First-principles data

According to r2SCAN, NaHg3 (space group Pm-3m) has a formation energy of -0.20 eV per atom. At the r2SCAN level, Mg4Pt5ZnGe5 (space group Pnma) shows a formation energy of -0.55 eV per atom. At the r2SCAN level, NaLiTeO4 (space group Pmc21) shows a formation energy of -1.58 eV per atom. At the r2SCAN level, Sc2O (space group I41/amd) shows a formation energy of -2.13 eV per atom. At the r²SCAN+rVV10 level, CsNaPdBr6 (space group F-43m) (non-spin-polarized) shows a formation energy of -0.93 eV per atom. At the PBEsol level, LiCdGa (space group Pnma) shows a formation energy of -0.21 eV per atom. According to r²SCAN+D4, Bi(OH)S (space group P21) has a formation energy of -0.85 eV per atom. At the PBEsol level, Li2Ca2(CO3)3 (space group R3) shows a formation energy of -2.17 eV per atom. According to PBEsol, HfAg (space group P4/nmm) has a formation energy of -0.15 eV per atom. At the PBE level, Rb2Sn2Te3 (space group I213) shows a formation energy of -0.58 eV per atom. According to r2SCAN, ZnSnS2 (space group Pnma) has a formation energy of -0.70 eV per atom. According to r2SCAN, Ti4GeC3 (space group R-3m) has a formation energy of -0.93 eV per atom.